formula  space group  theory  electronic DOS in a window of about ±0.4 eV centered on the Fermi energy [states/eV per atom]
TiNbRuAl5  P4/mmm  r²SCAN  0.611
orthorhombic Sr-Ca-Ag-Pd compound SrCa<sub>3</sub>AgPd<sub>3</sub>  Pmm2  GGA-PBEsol  0.366